Calculated properties

ZnCuLi3Hf (R3m, No. 160)
functional: HSE06
remark: without LO-TO splitting
highest phonon wavenumber at q = 0 (without LO–TO splitting): 622 cm^-1

SrMgAu2Si2 (P-3m1), on the lattice of SrMgCu2Si2
functional: PET-OMat-S (machine-learned potential)
remark: without LO-TO splitting
highest phonon wavenumber at q = 0 (without LO–TO splitting): 341 cm^-1

ordered HgSe0.5S0.25Te0.25 (Pm, No. 6), at the lattice parameters of Cd4Se2STe
functional: PBEsol
remark: without LO-TO splitting
highest phonon wavenumber at q = 0 (without LO–TO splitting): 252 cm^-1

PdAu2Mg6 (P-3m1, No. 164)
functional: MACE-MPA-0 (machine-learned potential)
remark: without LO-TO splitting
highest phonon wavenumber at q = 0 (without LO–TO splitting): 273 cm^-1

ordered W2.5Mo0.5Si (P-4m2, No. 115)
functional: PET-MAD-S 1.6 (machine-learned potential)
remark: without LO-TO splitting
highest phonon wavenumber at q = 0 (without LO–TO splitting): 323 cm^-1

MoHf2N (Immm, No. 71)
functional: r²SCAN
remark: without LO-TO splitting
highest phonon wavenumber at q = 0 (without LO–TO splitting): 714 cm^-1

Ca4Ag3AuSb4 (Imm2)
functional: PBEsol
remark: without LO-TO splitting
highest phonon wavenumber at q = 0 (without LO–TO splitting): 211 cm^-1

Li2MgCdAs2 (P-4m2)
functional: PET-MAD-S 1.6+D3(BJ) (machine-learned potential)
remark: without LO-TO splitting
highest phonon wavenumber at q = 0 (without LO–TO splitting): 379 cm^-1

Sc2AlN3 (I4/mmm)
functional: PBEsol
remark: without LO-TO splitting
highest phonon wavenumber at q = 0 (without LO–TO splitting): 710 cm^-1

MgZn3Te4 (P-43m), +1.5% biaxial strain in the (110) plane
functional: r²SCAN
remark: without LO-TO splitting
highest phonon wavenumber at q = 0 (without LO–TO splitting): 261 cm^-1

ordered CdSn0.5Ge0.5P2 (I-4, No. 82)
functional: HSE06
remark: without LO-TO splitting
highest phonon wavenumber at q = 0 (without LO–TO splitting): 375 cm^-1

Sr5SSe4 (I4/mmm), at 2 GPa
functional: PBEsol
remark: without LO-TO splitting
highest phonon wavenumber at q = 0 (without LO–TO splitting): 240 cm^-1

AgBi4LaS8 (R3m, No. 160)
functional: PET-OMat-S (machine-learned potential)
remark: without LO-TO splitting
highest phonon wavenumber at q = 0 (without LO–TO splitting): 295 cm^-1

ordered Ga0.2Al0.8P (I-4m2, No. 119)
functional: GFN1-xTB (tight binding)
remark: without LO-TO splitting
highest phonon wavenumber at q = 0 (without LO–TO splitting): 419 cm^-1

ordered MgSe0.5Te0.5 (I-42d, No. 122), under 1.5 GPa pressure
functional: r²SCAN
remark: without LO-TO splitting
highest phonon wavenumber at q = 0 (without LO–TO splitting): 317 cm^-1

InCu4La (F-43m, No. 216), biaxial ε_∥ = +1%, (001) plane
functional: r²SCAN
remark: without LO-TO splitting
highest phonon wavenumber at q = 0 (without LO–TO splitting): 210 cm^-1